HSE06 hybrid DFT gives rhombohedral zirconium(IV) nitride [R-3m, rhombohedral] a computed band-gap energy of 1.98 eV. As measured, Zr3N4 (cubic (c-Zr3N4), I-43d) has a band gap of 1.6 eV.